First-principles data

- BaSrGa2Al2 (P4mm): r2SCAN optical dielectric constant (real part, 633 nm) 7.7, absorptive part ε$_2$ of the complex permittivity for 633 nm light 31
- Ni2Si3 (P63/mmc): r2SCAN optical dielectric constant (real part, 633 nm) 1.7, absorptive part ε$_2$ of the complex permittivity for 633 nm light 12
- CeIrSi$_2$ (Cmcm): r2SCAN optical dielectric constant (real part, 633 nm) -4.1, absorptive part ε$_2$ of the complex permittivity for 633 nm light 18
- Sr2Ag5Al3 (Ibam): r2SCAN optical dielectric constant (real part, 633 nm) -12, absorptive part ε$_2$ of the complex permittivity for 633 nm light 16
- Y5NiIr4 (P4/mmm): r2SCAN optical dielectric constant (real part, 633 nm) -7.2, absorptive part ε$_2$ of the complex permittivity for 633 nm light 10
- Ca2NiCu3Sn4 (P-4m2): r2SCAN optical dielectric constant (real part, 633 nm) -7.1, absorptive part ε$_2$ of the complex permittivity for 633 nm light 9.7
- Sr$_3$Cu$_{11}$ (Immm): r2SCAN optical dielectric constant (real part, 633 nm) -8.5, absorptive part ε$_2$ of the complex permittivity for 633 nm light 11
- CaAg$_2$Au$_8$ (C2/m): r2SCAN optical dielectric constant (real part, 633 nm) -14, absorptive part ε$_2$ of the complex permittivity for 633 nm light 8.3